α-cristobalite SiO$_2$(101) at 4.9 NH$_2$/nm², etch step (*O)3SiF + HF(g) + H2O(g) → (*O)2SiF2 + *OH + H2O(g) (HF breaking the Si-O back bond, with H2O as the proton's relay), 1.63 nm² cell by r²SCAN+rVV10 (remark: the surface is metastable, as it has a lower form) → HOMO level of the slab before the etch step (E$_{vac}$ = 0) -5.86 eV, lowest unoccupied orbital energy of the initial slab on the absolute vacuum scale -0.60 eV, vacuum-aligned highest occupied level of the product slab, free of gaseous products -6.06 eV, lowest unoccupied eigenvalue of the reacted slab, referenced to the vacuum level, with no gas-phase products present -0.74 eV